The initial uptake of HfCl4 after the inhibitor 1-hexene (100 Pa; a layer with a one-molecule gap in each cell wherever it stays) on clean W(110) vs. a-Si₃N₄ bearing 4.3 NH₂/nm² and 4.3 NH/nm² (precursor at 10 Pa) was studied in transition-state theory on rev-vdW-DF2//r²SCAN+rVV10 (no better than guessing on published processes) (remark: this method missed its lab check on sticking probabilities; first steps on ideal surfaces, not a film's selectivity; one patch of a glass that a learned potential made; the limits are for a further step that takes 1 s or no time; the slab has a lower form; this approach missed its lab check on selectivity; uptake on Si3N4 may be too high; uptake on W(110) is rough), where its lower bound on the orders of magnitude by which uptake is faster on W(110) than on Si₃N₄ at 150 °C equals -3.0, its lower bound on the orders of magnitude by which uptake is faster on W(110) than on Si₃N₄ at 250 °C equals -5.8, its lower bound on the orders of magnitude by which uptake is faster on W(110) than on Si₃N₄ at 350 °C equals -7.7, its upper limit of the log10 uptake-rate ratio W(110)/Si₃N₄ at 150 °C equals -1.5, its upper limit of the log10 uptake-rate ratio W(110)/Si₃N₄ at 250 °C equals -2.1 and its upper limit of the log10 uptake-rate ratio W(110)/Si₃N₄ at 350 °C equals -2.4.